Calculated properties

- CrB-type CuZr, under biaxial strain of -3% in the (100) plane: DFT (PBEsol) volume per atom 17 Å3/atom
- ReLi2Cl6 in R-3: rVV10 (remark: not the ground state) hole eff. mass (directional harmonic avg.) 2.130 m₀, arithmetic mean of the Voigt and Reuss shear moduli 11.52 GPa, Young's modulus (Voigt–Reuss–Hill average) 29.94 GPa, elastic stiffness c11 36.35 GPa, elastic stiffness c12 16.24 GPa, elastic stiffness c13 17.07 GPa
- RuCoNi2Si8 in P2/m, under biaxial strain of -1% in the (001) plane: DFT (LDA) N(E) within ~0.4 eV of EF 0.253 states/eV per atom, E(ε) − E(0) 2.522 meV atom⁻¹, ⟨σ∥⟩ (tension positive) -3.145 GPa
- TlAlF4 in I4/mcm: DFT (PBE) me* 0.54 m₀
- CdSiNSb in P3m1: PET-OMAD-S+D3(BJ) (machine-learned potential) volume per atom 20 Å3/atom
- HgCd4Te5 in I-4: Stillinger-Weber (force field) arithmetic mean of the Voigt and Reuss shear moduli 18.73 GPa, Young's modulus (Voigt–Reuss–Hill average) 49.01 GPa, elastic stiffness c11 64.65 GPa, elastic stiffness c12 30.14 GPa, elastic stiffness c13 32.90 GPa, elastic stiffness c33 61.87 GPa
- B3P2As in I-4m2: GW (G₀W₀@PBE) calculated lowest direct band-gap energy E_dir 1.813 eV
- MoGa4 in Immm: DFT (PBEsol) (remark: doubtful: it includes the strain energy of another functional's geometry) ΔHf 0.1 eV atom⁻¹